{"formula": "monoclinic Hg2MnF6", "sg": "C2/m", "xc": "r²SCAN+U+rVV10", "density ρ [g cm⁻³]": 6.88, "E_compound − E_competing phases [meV per atom]": 100, "DOS(EF) [per eV per atom]": 0.12}
{"formula": "trigonal Zr2(CN2)N2", "sg": "P-3m1", "xc": "r2SCAN", "density ρ [g cm⁻³]": 4.73, "E_compound − E_competing phases [meV per atom]": -75, "cohesive energy (E_coh) [eV per atom]": 6.73}
{"formula": "cubic Rb2PaTiTe6", "sg": "Fm-3m", "xc": "r²SCAN+rVV10", "density ρ [g cm⁻³]": 5.57, "E_compound − E_competing phases [meV per atom]": 98, "cohesive energy (E_coh) [eV per atom]": 3.77, "DOS(EF) [per eV per atom]": 0.34}
{"formula": "hexagonal Au2IrWSe6", "sg": "P63/mcm", "xc": "r²SCAN+rVV10", "density ρ [g cm⁻³]": 8.99, "E_compound − E_competing phases [meV per atom]": 339, "cohesive energy (E_coh) [eV per atom]": 4.00, "DOS(EF) [per eV per atom]": 0.46}
{"formula": "orthorhombic VCr2C2", "sg": "Cmcm", "xc": "r2SCAN", "density ρ [g cm⁻³]": 6.18, "E_compound − E_competing phases [meV per atom]": 78, "DOS(EF) [per eV per atom]": 0.60}
{"formula": "orthorhombic BaCoPtO4", "sg": "Pmc21", "xc": "r²SCAN+U", "density ρ [g cm⁻³]": 8.41, "E_compound − E_competing phases [meV per atom]": 121}
{"formula": "Rh4AsTe3", "sg": "Pmm2", "xc": "r2SCAN", "density ρ [g cm⁻³]": 9.48, "E_compound − E_competing phases [meV per atom]": 127, "cohesive energy (E_coh) [eV per atom]": 4.28, "DOS(EF) [per eV per atom]": 0.49}
{"formula": "cubic YMoAlC", "sg": "F-43m", "xc": "r2SCAN", "density ρ [g cm⁻³]": 5.50, "E_compound − E_competing phases [meV per atom]": 221, "cohesive energy (E_coh) [eV per atom]": 5.49, "DOS(EF) [per eV per atom]": 0.72}
{"formula": "triclinic BaLaTaO5", "sg": "P-1", "xc": "r2SCAN", "density ρ [g cm⁻³]": 7.49, "cohesive energy (E_coh) [eV per atom]": 6.94}
{"formula": "BiOS", "sg": "P1", "xc": "r²SCAN+rVV10", "density ρ [g cm⁻³]": 7.26, "E_compound − E_competing phases [meV per atom]": 34, "cohesive energy (E_coh) [eV per atom]": 3.79}
{"formula": "orthorhombic Sr2RhO5", "sg": "Pna21", "xc": "r2SCAN", "density ρ [g cm⁻³]": 5.55, "E_compound − E_competing phases [meV per atom]": 3, "cohesive energy (E_coh) [eV per atom]": 4.85}
{"formula": "tetragonal LaZrO2", "sg": "P-4m2", "xc": "r2SCAN", "density ρ [g cm⁻³]": 5.99, "cohesive energy (E_coh) [eV per atom]": 6.68, "DOS(EF) [per eV per atom]": 0.388}
{"formula": "monoclinic MnSb2Se5", "sg": "P21/m", "xc": "r²SCAN+rVV10", "density ρ [g cm⁻³]": 5.47, "E_compound − E_competing phases [meV per atom]": 112, "cohesive energy (E_coh) [eV per atom]": 3.15, "DOS(EF) [per eV per atom]": 0.11}
{"formula": "monoclinic Mg4VO5", "sg": "C2/m", "xc": "r²SCAN+U", "density ρ [g cm⁻³]": 4.00, "E_compound − E_competing phases [meV per atom]": 4}
{"formula": "orthorhombic CsRb2AuPb2Sn2", "sg": "Pmmn", "xc": "r²SCAN+rVV10", "density ρ [g cm⁻³]": 6.00, "E_compound − E_competing phases [meV per atom]": -4, "cohesive energy (E_coh) [eV per atom]": 2.80}
{"formula": "Bi2S3", "sg": "R-3m", "expt.": "Bi2S3 (Pnma): cohesive energy 1393.7 kJ/mol (298 K, enthalpy of atomisation at 298.15 K); Bi2S3 (bismuthinite, Pnma): density 6.78 g/cm³", "xc": "r²SCAN+rVV10", "density ρ [g cm⁻³]": 6.53, "cohesive energy (E_coh) [eV per atom]": 3.28}
{"formula": "Mn2TiGe", "sg": "Fm-3m", "xc": "r²SCAN+rVV10", "density ρ [g cm⁻³]": 6.93, "E_compound − E_competing phases [meV per atom]": 151, "cohesive energy (E_coh) [eV per atom]": 4.28, "DOS(EF) [per eV per atom]": 0.54}
{"formula": "monoclinic Y3TiO6", "sg": "Pm", "xc": "r²SCAN+U", "density ρ [g cm⁻³]": 5.27, "E_compound − E_competing phases [meV per atom]": 40}
{"formula": "triclinic Cd3TeO5", "sg": "P-1", "xc": "r²SCAN+rVV10", "density ρ [g cm⁻³]": 7.06, "E_compound − E_competing phases [meV per atom]": 89, "cohesive energy (E_coh) [eV per atom]": 3.53}
{"formula": "monoclinic YNiCoO4", "sg": "P21/m", "xc": "r²SCAN+U", "density ρ [g cm⁻³]": 5.91}
{"formula": "orthorhombic Zn2MnO4", "sg": "Imma", "xc": "r²SCAN+U+rVV10", "density ρ [g cm⁻³]": 5.76}
{"formula": "orthorhombic Lu2SnO4", "sg": "Pmmn", "xc": "r²SCAN+rVV10", "density ρ [g cm⁻³]": 8.37, "E_compound − E_competing phases [meV per atom]": 185, "cohesive energy (E_coh) [eV per atom]": 6.47}
{"formula": "spinel ZnSc2S4", "xc": "r²SCAN+rVV10", "density ρ [g cm⁻³]": 3.29, "cohesive energy (E_coh) [eV per atom]": 5.06}
{"formula": "ScAlZrSe5", "sg": "Pnma", "xc": "r²SCAN+rVV10", "density ρ [g cm⁻³]": 4.35, "E_compound − E_competing phases [meV per atom]": 35, "cohesive energy (E_coh) [eV per atom]": 4.92}